Computed values

crystal & case & theory & remark & O K-edge absorption intensity at the top of peak 1 of 3 (as a cross section) [Mb] & O K-edge XANES peak height (absolute cross section, 2nd of 3 peaks) [Mb] & peak absorption cross section σ$_{peak}$ at the oxygen K edge (3rd peak out of 3) [Mb] \\
\hline
am-InGaZnO$_4$ & O atom (neighbours Ga at 1.85 Å (which has 4 O), Ga at 1.92 Å (5 O), Zn at 1.93 Å (4 O)), melt-quench model no. 4, without defects, 1 eV smearing, energy calibration from the experimental ZnO peak position & r2SCAN with half a core hole & not checked against measurements; a learned potential made the glass & 1.19 & 0.97 & 0.89 \\